Formula & Symmetry & System & Method & Result \\
\hline
TaNiAgZn & P4mm & at 8 GPa & DFT-PBE & density of states within about 0.2 eV of the Fermi energy 0.720 states/eV per atom \\
InGaAlP$_3$ & P3m1, no. 156 & fixed InGaAlAs$_3$ cell & PET-MAD-S 1.6+D3(BJ) (machine-learned potential) & bulk modulus B$_0$ 49 GPa \\
In4O4SeS & P-6m2 & +0.5% biaxial strain in the (0001) plane & DFT-PBEsol & E(ε) − E(0) 0.336 meV atom⁻¹; average in-plane normal stress (+ tensile, − compressive) 0.958 GPa \\
In$_6$AlGaS$_8$ & Amm2, no. 38 & - & DFT (r2SCAN) & theoretical density 4.193 g/cc; average nearest-neighbor distance ⟨d$_{NN}$⟩ 2.476 Å; lattice parameter along the a axis 11.22 Å; cell parameter along the b axis 11.70 Å; unit-cell parameter c 6.287 Å; ⟨d⟩ from the S site to its 2 NNs 2.385 Å \\